Within DD-r2SCANH with spin-orbit coupling, MgCdO2 [I-42d, tetragonal] is found to have an E_g^dir − E_g (DD-r2SCANH) of 0.00 eV.

potassium tetrasilicate (K2Si4O9) [P-1, triclinic] was studied in DD-r2SCANH, where its E_g^dir − E_g (DD-r2SCANH) equals 0.09 eV.

Within DD-r2SCANH with spin-orbit coupling, BaMg2O3 [Immm, orthorhombic] is found to have an E_g^dir − E_g (DD-r2SCANH) of 0.28 eV.

Within DD-r2SCANH with spin-orbit coupling, Cs2RbYF6 [Fm-3m, cubic] is found to have an E_g^dir − E_g (DD-r2SCANH) of 0.02 eV.